Calculated properties

| Formula | Space group | Case | Theory | Remark | Result |
|---|---|---|---|---|---|
| wurtzite indium nitride | No. 186 | tin incorporated on the indium sublattice (Sn_In), defects of charge +1 at 1×10²⁰ cm⁻³, no scattering by free electrons or holes, mean over crystal directions | HSE06 (partly with r²SCAN force constants) + T-matrix and Boltzmann transport | the same calculation in r2SCAN missed its lab check on dopants that give free carriers; the defect's scattering is probably a little low | phonon thermal conductivity at 300 K with mean free paths limited to 20 nm by boundary scattering 12.3 W/m-K; phonon thermal conductivity at 300 K with mean free paths limited to 100 nm by boundary scattering 32.9 W/m-K; phonon thermal conductivity at 300 K with mean free paths limited to 1000 nm by boundary scattering 71.1 W/m-K |
| 4H-silicon carbide | - | germanium incorporated on the carbon sublattice (Ge_C), 4H polytype, hexagonal C site, neutral charge state, orientationally averaged | r²SCAN + T-matrix and Boltzmann transport | this method missed its lab check | κ_lat(300 K) at a defect concentration of 1×10¹⁷ cm⁻³ 426 W/m-K; lattice thermal conductivity at 300 K for a defect concentration of 1 × 10¹⁸ cm⁻³ 408 W/m-K; phonon contribution to the thermal conductivity at 300 K with 1 × 10¹⁹ defects per cm³ 328 W/m-K; phonon thermal conductivity at 300 K and a defect density of 1 × 10²⁰ cm⁻³ 183 W/m-K |
| C | Fd-3m | Mo on C's site, charge +1, 1 unpaired electron, no free-carrier scattering, 1e20 defects/cm³ | HSE06 (partly with r²SCAN force constants) + T-matrix and Boltzmann transport | the same calculation in r2SCAN missed its lab check on dopants that give free carriers; leaves out scattering by the defect's spin or reorientation; rough, as its electronic state depends on the k-points | phonon thermal conductivity at 300 K with mean free paths limited to 20 nm by boundary scattering 60.2 W/m-K; phonon thermal conductivity at 300 K with mean free paths limited to 100 nm by boundary scattering 149 W/m-K; phonon thermal conductivity at 300 K with mean free paths limited to 1000 nm by boundary scattering 248 W/m-K |
| zinc-blende InP | F-43m | N on P's site, neutral | HSE06 (partly with r²SCAN force constants) + T-matrix and Boltzmann transport | the same calculation in r2SCAN missed its lab check | κ_lat(300 K) at a defect concentration of 1×10¹⁷ cm⁻³ 71.7 W/m-K; lattice thermal conductivity at 300 K for a defect concentration of 1 × 10¹⁸ cm⁻³ 71.2 W/m-K; phonon contribution to the thermal conductivity at 300 K with 1 × 10¹⁹ defects per cm³ 66.8 W/m-K; phonon thermal conductivity at 300 K and a defect density of 1 × 10²⁰ cm⁻³ 46.8 W/m-K; 300 K lattice thermal conductivity at a defect density of 1E21 cm-3 22.2 W/m-K |
| beta-gallium oxide | - | vacant Ga lattice site, octahedrally coordinated Ga site, q = -3, without phonon-carrier scattering, orientation-averaged | HSE06 (partly with r²SCAN force constants) + T-matrix and Boltzmann transport | the same calculation in r2SCAN missed its lab check on dopants that give free carriers; the defect's scattering is probably a little low; a lower structure may have been missed; this charge state may not be the stable one | κ_lat(300 K) at a defect concentration of 1×10¹⁷ cm⁻³ 16.2 W/m-K; lattice thermal conductivity at 300 K for a defect concentration of 1 × 10¹⁸ cm⁻³ 16.2 W/m-K; phonon contribution to the thermal conductivity at 300 K with 1 × 10¹⁹ defects per cm³ 15.6 W/m-K; phonon thermal conductivity at 300 K and a defect density of 1 × 10²⁰ cm⁻³ 12.4 W/m-K; 300 K lattice thermal conductivity at a defect density of 1E21 cm-3 6.32 W/m-K |
| β-Si3N4 | P63/m | Ti on Si's site, neutral, averaged over directions | PBEsol (partly with r²SCAN force constants) + T-matrix and Boltzmann transport | the same calculation in r2SCAN missed its lab check; this method makes the pure crystal's conductivity far too high | κ_lat(300 K) at a defect concentration of 1×10¹⁷ cm⁻³ 163 W/m-K; lattice thermal conductivity at 300 K for a defect concentration of 1 × 10¹⁸ cm⁻³ 161 W/m-K; phonon contribution to the thermal conductivity at 300 K with 1 × 10¹⁹ defects per cm³ 144 W/m-K; phonon thermal conductivity at 300 K and a defect density of 1 × 10²⁰ cm⁻³ 88.3 W/m-K; 300 K lattice thermal conductivity at a defect density of 1E21 cm-3 35.5 W/m-K |
| α-alumina | - | lanthanum incorporated on the aluminum sublattice (La_Al), neutral charge state, relaxed off-site La, orientation-averaged | r²SCAN + T-matrix and Boltzmann transport | this method missed its lab check; may not be converged in the phonon mesh | κ_lat(300 K) at a defect concentration of 1×10¹⁷ cm⁻³ 39.5 W/m-K; lattice thermal conductivity at 300 K for a defect concentration of 1 × 10¹⁸ cm⁻³ 39.2 W/m-K; phonon contribution to the thermal conductivity at 300 K with 1 × 10¹⁹ defects per cm³ 36.6 W/m-K; phonon thermal conductivity at 300 K and a defect density of 1 × 10²⁰ cm⁻³ 26.2 W/m-K; 300 K lattice thermal conductivity at a defect density of 1E21 cm-3 11.5 W/m-K |
| cubic boron arsenide | - | hafnium incorporated on the boron sublattice (Hf_B), charge state +1, off-center Hf, free-carrier scattering neglected | r²SCAN + T-matrix and Boltzmann transport | this method missed its lab check on dopants that give free carriers; rough, as it's largely extrapolated to long waves | 300 K lattice thermal conductivity at a defect density of 1E21 cm-3 25.4 W/m-K |
| diamond cubic silicon | No. 227 | substitutional tin atom (Sn_Si), neutral charge state, defect density 1×10²⁰ cm⁻³ | HSE06 (partly with r²SCAN force constants) + T-matrix and Boltzmann transport | the same calculation in r2SCAN missed its lab check | κ_lat at 300 K with the defects modeled as pure mass disorder 80.2 W/m-K; LTC at 300 K with the defect modelled solely by changes in interatomic force constants 153 W/m-K |
| wurtzite aluminum nitride | - | oxygen interstitial defect (O_i), charge state 0, defect concentration 1×10²⁰ cm⁻³, orientational average | PBEsol (partly with r²SCAN force constants) + T-matrix and Boltzmann transport | the same calculation in r2SCAN missed its lab check | phonon thermal conductivity at 300 K with mean free paths limited to 20 nm by boundary scattering 29.3 W/m-K; phonon thermal conductivity at 300 K with mean free paths limited to 100 nm by boundary scattering 63.2 W/m-K; phonon thermal conductivity at 300 K with mean free paths limited to 1000 nm by boundary scattering 110 W/m-K |
| rutile tin dioxide | No. 136 | arsenic incorporated on the tin sublattice (As_Sn), defects of charge +1 at 1×10²⁰ cm⁻³, no scattering by free electrons or holes, mean over crystal directions | r²SCAN + T-matrix and Boltzmann transport | this method missed its lab check on dopants that give free carriers; the defect's scattering is probably a little low | phonon thermal conductivity at 300 K with mean free paths limited to 20 nm by boundary scattering 10.7 W/m-K; phonon thermal conductivity at 300 K with mean free paths limited to 100 nm by boundary scattering 20.1 W/m-K; phonon thermal conductivity at 300 K with mean free paths limited to 1000 nm by boundary scattering 31.8 W/m-K |
| ZB gallium arsenide | - | hydrogen incorporated on the arsenic sublattice (H_As), q = -2, off-site relaxation to a geometry resembling H_i + neighboring vacancy, w/o free-carrier scattering | HSE06 (partly with r²SCAN force constants) + T-matrix and Boltzmann transport | the same calculation in r2SCAN missed its lab check on dopants that give free carriers; the defect's scattering is probably a little low; may not be converged in the phonon mesh; from a small supercell, whose images affect the defect strongly; rough, as an atom is too loosely held to be harmonic | κ_lat(300 K) at a defect concentration of 1×10¹⁷ cm⁻³ 45.6 W/m-K; lattice thermal conductivity at 300 K for a defect concentration of 1 × 10¹⁸ cm⁻³ 42.3 W/m-K; phonon contribution to the thermal conductivity at 300 K with 1 × 10¹⁹ defects per cm³ 29.3 W/m-K; phonon thermal conductivity at 300 K and a defect density of 1 × 10²⁰ cm⁻³ 9.60 W/m-K |
| c-indium oxide | - | aluminum incorporated on the indium sublattice (Al_In), In position of site symmetry S6, defect charge +2, defect density 1E20/cm³, electron-phonon scattering not included | r²SCAN + T-matrix and Boltzmann transport | this method missed its lab check on dopants that give free carriers; the defect's scattering is probably a little low | phonon thermal conductivity at 300 K with mean free paths limited to 20 nm by boundary scattering 3.13 W/m-K; phonon thermal conductivity at 300 K with mean free paths limited to 100 nm by boundary scattering 4.72 W/m-K; phonon thermal conductivity at 300 K with mean free paths limited to 1000 nm by boundary scattering 7.57 W/m-K |
| zinc-blende indium arsenide | - | tin incorporated on the indium sublattice (Sn_In), +1 charge state, 1 × 10²⁰ defects per cm³, excluding phonon scattering by free carriers | HSE06 (partly with r²SCAN force constants) + T-matrix and Boltzmann transport | the same calculation in r2SCAN missed its lab check on dopants that give free carriers; the defect's scattering is probably a little low | phonon thermal conductivity at 300 K with mean free paths limited to 20 nm by boundary scattering 3.31 W/m-K; phonon thermal conductivity at 300 K with mean free paths limited to 100 nm by boundary scattering 7.59 W/m-K; phonon thermal conductivity at 300 K with mean free paths limited to 1000 nm by boundary scattering 16.5 W/m-K |
| ZnInGaO4 (indium gallium zinc oxide) | No. 160 | magnesium incorporated on the indium sublattice (Mg_In), ordered host, defect charge -1, carrier scattering of phonons omitted, direction-averaged | r²SCAN + T-matrix and Boltzmann transport | this method missed its lab check on dopants that give free carriers; the defect's scattering is probably a little low; the real, disordered material conducts heat much less well | κ_lat(300 K) at a defect concentration of 1×10¹⁷ cm⁻³ 24.8 W/m-K; lattice thermal conductivity at 300 K for a defect concentration of 1 × 10¹⁸ cm⁻³ 24.7 W/m-K; phonon contribution to the thermal conductivity at 300 K with 1 × 10¹⁹ defects per cm³ 24.5 W/m-K; phonon thermal conductivity at 300 K and a defect density of 1 × 10²⁰ cm⁻³ 22.8 W/m-K; 300 K lattice thermal conductivity at a defect density of 1E21 cm-3 15.8 W/m-K |
| wurtzite GaN | P63mc | Zn on Ga's site, charge -1, no free-carrier scattering, 1e20 defects/cm³, averaged over directions | r²SCAN + T-matrix and Boltzmann transport | this method missed its lab check on dopants that give free carriers | κ_lat at 300 K with the defects modeled as pure mass disorder 238 W/m-K |
| wurtzite zinc oxide | - | calcium incorporated on the zinc sublattice (Ca_Zn), neutral charge state, defect density 1×10²⁰ cm⁻³ | r²SCAN + T-matrix and Boltzmann transport | this method missed its lab check | in-plane (⊥ c) lattice thermal conductivity at 300 K 37.6 W/m-K; c-axis lattice thermal conductivity κL at 300 K 37.9 W/m-K |
| wurtzite beryllium oxide | - | phosphorus incorporated on the beryllium sublattice (P_Be), defects of charge +3 at 1×10²⁰ cm⁻³, no scattering by free electrons or holes, mean over crystal directions | HSE06 (partly with r²SCAN force constants) + T-matrix and Boltzmann transport | the same calculation in r2SCAN missed its lab check on dopants that give free carriers; the defect's scattering is probably a little low; from a small supercell, whose images affect the defect strongly; the force constants are rough | LTC at 300 K with the defect modelled solely by changes in interatomic force constants 167 W/m-K |
| zinc-blende aluminum antimonide | - | carbon incorporated on the aluminum sublattice (C_Al), charge state +1, free-carrier scattering neglected | r²SCAN + T-matrix and Boltzmann transport | this method missed its lab check on dopants that give free carriers; the defect's scattering is probably a little low | κ_lat(300 K) at a defect concentration of 1×10¹⁷ cm⁻³ 62.7 W/m-K; lattice thermal conductivity at 300 K for a defect concentration of 1 × 10¹⁸ cm⁻³ 61.5 W/m-K; phonon contribution to the thermal conductivity at 300 K with 1 × 10¹⁹ defects per cm³ 52.9 W/m-K; phonon thermal conductivity at 300 K and a defect density of 1 × 10²⁰ cm⁻³ 31.5 W/m-K; 300 K lattice thermal conductivity at a defect density of 1E21 cm-3 14.6 W/m-K |
| rock-salt magnesium oxide | - | bromine incorporated on the oxygen sublattice (Br_O), +1 charge state, 1 × 10²⁰ defects per cm³, excluding phonon scattering by free carriers | PBEsol (partly with r²SCAN force constants) + T-matrix and Boltzmann transport | the same calculation in r2SCAN missed its lab check on dopants that give free carriers; the defect's scattering is probably a little low | LTC at 300 K with the defect modelled solely by changes in interatomic force constants 39.8 W/m-K |
| zinc-blende ZnSe | F-43m | Sn on Zn's site, charge +2, no free-carrier scattering, 1e20 defects/cm³ | HSE06 (partly with r²SCAN force constants) + T-matrix and Boltzmann transport | the same calculation in r2SCAN missed its lab check on dopants that give free carriers; the defect's scattering is probably a little low; the change in the bonds probably reaches beyond the atoms calculated | LTC at 300 K with the defect modelled solely by changes in interatomic force constants 14.4 W/m-K |